First-principles data

compound  symmetry  system  theory  remark  result
monoclinic HfO2  -  Ti–Si defect pair (TiHf–SiHf), charge +1, spin 1/2, about C1 symmetry, nucleus: O with 3 Hf at 2.06 to 2.16 Å, 2.57 Å from the atom with the most spin  DFT-HSE06  a lower, rearranged state exists  ¹⁷O HFC principal value Aii (lowest in magnitude) -2.26 MHz; ¹⁷O HFC principal value Aii (second largest in magnitude) -2.36 MHz; largest-magnitude principal value of the ¹⁷O hyperfine tensor -8.85 MHz; core-polarisation term of the isotropic ¹⁷O HFCC 1.57 MHz
amorphous In-Ga-O with In:Ga = 1:5  -  O atom (neighbours Ga at 1.86 Å (which has 4 O), Ga at 2.03 Å (5 O), Ga at 2.13 Å (5 O), Ga at 2.17 Å (5 O)), defect-free, melt-quenched sample 1, broadened by 1 eV, energy scale aligned to the experimental peak of ZnO  r2SCAN with half a core hole  such values missed their lab check; a learned potential made the glass  O K-edge onset energy (σ = 0.25 Mb) 532.77 eV; intensity-weighted mean energy of the O K-edge absorption (528–548 eV) 539.08 eV; energy position of peak 1 of 4 in the O K-edge X-ray absorption near-edge structure 534.9 eV; O K-edge absorption peak energy (2nd of 4 peaks) 538.2 eV; oxygen K-edge NEXAFS peak position (3rd peak out of 4) 540.6 eV; photon energy of the 4th of 4 absorption maxima at the oxygen K edge 545.5 eV
wurtzite-type ZnO containing Al at 4.17% of cation sites and charge-balancing cation vacancies at 2.08% of cation sites  -  σ = 0, single SQS configuration, Zn45Al2O48  DFT (LDA)  -  lattice constant a 3.181 Å; cell length c 5.137 Å
gaseous GaH3(CO)  -  name: carbonyltrihydridogallium  binary-encounter-Bethe (BEB) theory on Hartree-Fock orbitals with an ωB97M-V threshold  this method missed its lab check  peak total electron-impact ionisation cross-section 6.86 Å²
Al2O3 layer on the 4H-SiC(0001) surface  -  Al atom (bonded to 5 O at 1.86 to 2.02 Å; 2.9 Å from the defect's centre; 4.3 Å into the amorphous Al2O3 from the interface at the C face (000-1) of 4H-SiC) at an O vacancy (charge +2; 5.3 Å into the amorphous Al2O3 from the interface at the C face (000-1) of 4H-SiC) in a stack  r2SCAN ΔSCF on HSE06 geometries  atoms' shifts narrowly missed their lab check; one small model of the interface; includes a wider rearrangement of the stack; the frozen core made Al's shifts 12% off in test molecules  Al 2p binding energy shift relative to the average inside the defect-free amorphous Al2O3 1.96 eV
a free-standing (001) film of 10 cation layers cut from rutile (P42/mnm) TiO2  -  2×2 cell, with 3 × (O added as a peroxide) on each face per 84 Å² cell  one-shot HSE06 on r2SCAN+rVV10 orbitals and geometries  this method missed its lab check; the k-mesh can miss a band edge  E_vac − E_VBM(bulk) averaged over both surfaces 7.74 eV
bare Ru(0001)  -  C atom (bonded to H, 2 C and Co; C-C 1.46 Å, C-Co 2.11 Å) of intact adsorbed CoCp2, coverage 0.99 per nm²  r2SCAN ΔSCF on r2SCAN+rVV10 geometries  not checked against measurements; may be in another magnetic state  shift in C 1s core ionisation energy (binding energy plus adsorbate-free surface work function) relative to carbon attached to 4 H in CH4 gas -1.04 eV; initial-state C 1s binding energy shift (vs. C bound to 4 H in gaseous CH4, work function of the adsorbate-free surface added) 3.81 eV; final-state (FS) term of the C 1s CLS (ref. C bound to 4 H in CH4 gas, adsorbate-free surface WF added) -4.85 eV
TiRu  Pm-3m  vacancy-assisted Ir migration, on the Ru sublattice, in a pair with one Ru vacancy  RPBE on r2SCAN geometries  not checked against measurements  vacancy–solute binding energy, positive for attraction 0.15 eV